* substitutional Mo impurity at a lattice site 3.9 Å beneath the (100) surface of Pd: rev-vdW-DF2 Mo height above the topmost atoms of the clean surface -3.87 Å, distance of Mo from the ideal lattice position 0.01 Å, r(Mo–nearest Pd) 2.71 Å, q_Bader(Mo) 1.07 e, maximum relaxation distance of any host atom 0.05 Å